Calculated properties

| Crystal | System | Method | Remark | Result |
|---|---|---|---|---|
| clean platinum (111) surface | reaction Ru(tmm)(CO)3 → C7H5O3Ru* + H* (by C-H scission; Ru(tmm)(CO)3 = tricarbonyl(trimethylenemethane)ruthenium) at a full inhibitor layer of butylphosphonic acid (bound by BuPO3H2 → PC4H10O3* + ½ H2; 4.8 per nm²), A = 1.67 nm² per cell | optB88-vdW//r²SCAN+rVV10 | not checked against measurements; from a constrained structure, not a true saddle | transition-state energy (relative to the separated reactants) 5.39 eV; activation barrier (from the adsorbed state) 5.86 eV; shift of the transition-state energy by the inhibitor (inhibited less uninhibited surface, each at its best site) 7.60 eV |
| clean tungsten (110) surface | reaction Mo(cht)(CO)3 → Mo(cht)(CO)3* (between the inhibitors; Mo(cht)(CO)3 = tricarbonyl(cycloheptatriene)molybdenum) at a full inhibitor layer of 3-hexyne (bound by hexyne → C6H9* + ½ H2; 3.4 per nm²), less one molecule per cell,, cell footprint 1.48 nm², gas pressure set to 10 Pa | transition-state theory on r²SCAN+rVV10 | not checked against measurements; from a constrained structure, not a true saddle; the top may be a constrained point on the way into the layer; with estimated vibrations | log10 of the reverse rate constant in s⁻¹ (250 °C) -17.4; log10 of the reaction probability per collision (250 °C) -2.8 |
| clean copper (111) surface | reaction Ru(tmm)(CO)3 → Ru(tmm)(CO)2* + CO* (Ru(tmm)(CO)3 = tricarbonyl(trimethylenemethane)ruthenium) at a full inhibitor layer of hexafluoroacetylacetone (enol) (bound by Hhfac → C5HO2F6* + ½ H2; 2.7 per nm²), cell footprint 1.48 nm², gas pressure set to 10 Pa | transition-state theory on r²SCAN+rVV10 | not checked against measurements; a higher saddle may lie on the way; from a constrained structure, not a true saddle; the inhibitors move aside, over an unknown barrier; with estimated vibrations | log10 of the prefactor of the reaction from the adsorbed state in s⁻¹ (250 °C) 12.6; log10 of the rate constant of the reaction from the adsorbed state in s⁻¹ (250 °C) -6.1; log10 of the forward rate per site in s⁻¹, ignoring the reverse reaction (250 °C) -16.0 |
| TiN (100), bare | reaction [C2H5S]* + Ru(EtCp)2 → EtCp* + [C2H5S]Ru(EtCp) (Ru(EtCp)2 = bis(ethylcyclopentadienyl)ruthenium) at a full inhibitor layer of ethanethiol (bound by EtSH → C2H5S* + ½ H2; 5.0 per nm²), less one molecule per cell,, cell footprint 1.78 nm², gas pressure set to 10 Pa | transition-state theory on rev-vdW-DF2//r²SCAN+rVV10 | not checked against measurements; from a constrained structure, not a true saddle; with estimated vibrations | log10 of the net rate per site in s⁻¹, ignoring competing reactions (150 °C) -27.5; log10 of the net rate per site in s⁻¹, ignoring competing reactions (250 °C) -21.6; log10 of the net rate per site in s⁻¹, ignoring competing reactions (350 °C) -17.6 |
| clean iridium (111) surface | MoF6 adsorbed, A = 1.02 nm² per cell | RPBE//r²SCAN+rVV10 | not checked against measurements; the adsorbed molecule has a nearly broken bond | molecular adsorption energy (negative if bound) 1.12 eV |
| amorphous SiO2 with 4.1 OH per nm² | HfCl4 adsorbed on a full inhibitor layer of (tert-butyl)(dimethylamino)dimethylsilane (bound by SiMe2(tBu)(NMe2) + H* → SiC6H15* + C2H7N; 2.1 per nm²), less one molecule per cell,, 1.45 nm² cell | rev-vdW-DF2//r²SCAN+rVV10 | not checked against measurements; one patch of a glass that a learned potential made; the slab has a lower form | molecular adsorption energy (negative if bound) -0.85 eV |
| product state of O-H* + MoCp2H2 → O-MoH(C5H5)2* + H2 on a-HfO2 at 6.7 OH nm⁻² | reaction MoH(C5H5)2* + H2 → MoH2(C5H5)2* + H* (with that H on an atom that held the fragment), A = 1.19 nm² per cell | HSE06-D3(BJ)//r²SCAN+rVV10 | not checked against measurements; a product has no bond to the surface, and might desorb; one patch of a glass that a learned potential made; other bonds change too | reaction energy (from the separated reactants to the adsorbed products) -1.32 eV |
| a-Si3N4 surface bearing 4.3 NH2 groups and 4.3 NH groups per nm² | reaction N-H* + Ru(EtCp)(NC4H4) → N-Ru(NC4H4)* + EtCpH (Ru(EtCp)(NC4H4) = (ethylcyclopentadienyl)(pyrrolyl)ruthenium), cell footprint 1.16 nm², gas pressure set to 10 Pa | transition-state theory on ωB97M-V//r²SCAN+rVV10 | r2SCAN+rVV10 missed its lab check on sticking probabilities; a structure isn't fully relaxed; its edge-sharing tetrahedra may be unusually reactive; one patch of a glass that a learned potential made; the product can fall back, so it assumes a further step that takes 1 s; the slab has a lower form | log10 of the net rate per site in s⁻¹, ignoring competing reactions (250 °C) -23.9; log10 of the net rate per site in s⁻¹, ignoring competing reactions (350 °C) -19.5; log10 of the net rate per site in s⁻¹, ignoring competing reactions (450 °C) -16.2 |
| wurtzite CoO(0001) with 5.7 bridging OH per nm² (a model of cobalt's native oxide) | reaction MoO2Cl2 → MoO2Cl* + Cl* at a full inhibitor layer of butanethiol (bound by BuSH + OH* → C4H9S* + H2O; 5.7 per nm²), less one molecule per cell,, 1.40 nm² cell | optB88-vdW//r²SCAN+rVV10 | not checked against measurements; from a constrained structure, not a true saddle; the top may be a constrained point on the way into the layer; this method nearly closes the oxide's gap | transition-state energy (relative to the separated reactants) -0.33 eV; shift of the transition-state energy by the inhibitor (inhibited less uninhibited surface, each at its best site) 1.94 eV |
| a-Al2O3 (7.2 OH/nm²) | reaction O-H* + MoO2Cl2 → O-MoO2Cl* + HCl at a full inhibitor layer of pinacolborane (bound by HBpin + H* → BC6H12O2* + H2; 2.7 per nm²), less one molecule per cell,, cell footprint 1.11 nm², gas pressure set to 10 Pa | transition-state theory on rev-vdW-DF2//r²SCAN+rVV10 | not checked against measurements; one patch of a glass that a learned potential made; other bonds change too; the slab has a lower form; with estimated vibrations | log10 of the net rate per site in s⁻¹, ignoring competing reactions (250 °C) 2.1; log10 of the net rate per site in s⁻¹, ignoring competing reactions (400 °C) 1.4; log10 of the net rate per site in s⁻¹, ignoring competing reactions (550 °C) 0.9 |
| (0001)-oriented 4H-SiC whose topmost Si atoms each carry one chemisorbed H | reaction Si-H* + Hf(NEtMe)4 → Si-NEtMe* + HfH(NEtMe)3 (Hf(NEtMe)4 = tetrakis(ethylmethylamido)hafnium), A = 1.56 nm² per cell | optB88-vdW//r²SCAN+rVV10 | r2SCAN+rVV10 missed its lab check on barriers; a lower path may exist; on the hexagonally stacked one of this polytype's two terraces | activation barrier (from the adsorbed state) 2.66 eV; transition-state energy (relative to the separated reactants) 1.76 eV |
| a-Ta2O5 (4.7 OH/nm²) | reaction MoCp2H2 → MoH(C5H5)2* + H* (MoCp2H2 = bis(cyclopentadienyl)dihydridomolybdenum), cell footprint 1.27 nm², gas pressure set to 10 Pa | transition-state theory on rev-vdW-DF2//r²SCAN+rVV10 | this method missed its lab check on sticking probabilities; one patch of a glass that a learned potential made; the slab has a lower form; with estimated vibrations | log10 of the rate constant of the reaction from the adsorbed state in s⁻¹ (250 °C) -2.8 |
| clean molybdenum (110) surface | reaction MoO2Cl2 → MoO2Cl* + Cl* at a full inhibitor layer of (dimethylamino)dimethyl(octyl)silane (bound by SiMe2(nOct)(NMe2) → SiC12H28N* + ½ H2; 2.6 per nm²), A = 1.54 nm² per cell | r²SCAN+rVV10 | not checked against measurements; other bonds change too; the inhibitors move aside, over an unknown barrier | reaction energy (from the separated reactants to the adsorbed products) -3.76 eV |
| amorphous MoO3 with 4.1 × 10¹⁴ OH/cm² (model of Mo native oxide) | reaction MoCl5 → MoCl4* + Cl* at a full inhibitor layer of pyridine (bound by pyridine → C5H4N* + H*; 2.0 per nm²), less one molecule per cell,, A = 1.46 nm² per cell | rev-vdW-DF2//r²SCAN+rVV10 | not checked against measurements; in the adsorbed product the ligand only bridges to the surface; one patch of a glass that a learned potential made | reaction energy (from the separated reactants to the adsorbed products) -1.31 eV |
| bare Ru(10-10) | reaction HfCl4 → HfCl4* (between the inhibitors) at a full inhibitor layer of (dimethylamino)trimethylsilane (bound by SiMe3(NMe2) → SiC5H14N* + ½ H2; 2.2 per nm²), 0.92 nm² cell, gas at 10 Pa | transition-state theory on r²SCAN+rVV10 | not checked against measurements; from a constrained structure, not a true saddle; r2SCAN+rVV10's magnetism here may be an artefact; the top may be a constrained point on the way into the layer; with estimated vibrations | Arrhenius activation energy of the reaction from the adsorbed state (250 °C) 0.48 eV; log10 of the prefactor of the reaction from the adsorbed state in s⁻¹ (250 °C) 13.5; log10 of the rate constant of the reaction from the adsorbed state in s⁻¹ (250 °C) 8.9; log10 of the reverse rate constant in s⁻¹ (250 °C) -5.7; log10 of the reaction probability per collision (250 °C) -0.7 |
| clean (001) surface of C54-TiSi2 | reaction C4H9S* → C4H9* + S* at a full inhibitor layer of butanethiol (bound by BuSH → C4H9S* + H*; 5.1 per nm²), A = 1.57 nm² per cell | rev-vdW-DF2//r²SCAN+rVV10 | r2SCAN+rVV10 missed its lab check on layers' densities and losses; the products may lie far above their lowest places; the slab has a lower form | reaction energy (to the adsorbed products) 0.56 eV |
| Si(100)-(2×1), with one H on each dimer atom, carrying the product of Si-H* + Ru(EtCp)(dmpd) → Si-Ru(EtCp)* + Hdmpd | reaction Ru(EtCp)* + H2 → RuH* + EtCpH, cell footprint 1.18 nm², gas pressure set to 10 Pa | transition-state theory on HSE06-D3(BJ)//r²SCAN+rVV10 | not checked against measurements; other bonds change too; the reference surface relaxed to a lower form | Arrhenius activation energy of desorption of the gaseous product (250 °C) 2.20 eV; log10 of the rate constant of desorption of the gaseous product in s⁻¹ (250 °C) -2.3 |
| amorphous WO3 with 4.1 OH per nm² (a model of tungsten's native oxide), carrying the product of MoF6 → MoF5* + F* | reaction MoF5* + H2 → MoHF4* + HF, cell footprint 1.46 nm², gas pressure set to 10 Pa | transition-state theory on optB88-vdW//r²SCAN+rVV10 | not checked against measurements; a higher saddle may lie on the way; an unconfirmed saddle; one patch of a glass that a learned potential made; the precursor's own reaction is doubtful | Arrhenius activation energy of the reaction from the adsorbed state (250 °C) 1.72 eV; log10 of the rate constant of the reaction from the adsorbed state in s⁻¹ (250 °C) -6.0; log10 of the reaction probability per collision (250 °C) -18.9 |
| OH-terminated disordered RuO2 layer on Ru(0001) at 3.8 OH/nm², modelling native ruthenium oxide | reaction AlMe2(OiPr) → C5H12AlO* + H* (by C-H scission; AlMe2(OiPr) = isopropoxodimethylaluminium), A = 1.57 nm² per cell | rev-vdW-DF2//r²SCAN+rVV10 | r2SCAN+rVV10 missed its lab check on barriers; a lower, reacted state exists; its electronic state is in doubt; one patch of a glass that a learned potential made; other bonds change too; the adsorbed molecule has a nearly broken bond; the reference surface relaxed to a lower form | activation barrier (from the adsorbed state) 2.00 eV |
| hydroxylated wurtzite ZnO(0001) (5.6 bridging OH/nm²) | bis(ethylcyclopentadienyl)ruthenium adsorbed on a full inhibitor layer of aniline (bound by aniline + OH* → C6H6N* + H2O; 4.9 per nm²), A = 1.44 nm² per cell | r²SCAN+rVV10 | not checked against measurements; the polar slab has an unscreened field | molecular adsorption energy (negative if bound) -0.78 eV |
| bare TaN(100), cubic phase, distorted | inhibitor layer of butylphosphonic acid (bound by BuPO3H2 → PC4H10O3* + ½ H2), A = 1.54 nm² per cell | RPBE//r²SCAN+rVV10 | r2SCAN+rVV10 missed its lab check on layers' densities and losses; its electronic state is in doubt; r2SCAN+rVV10's magnetism here may be an artefact | reaction energy per added molecule (from 0 to 0.6 per nm²) -1.93 eV |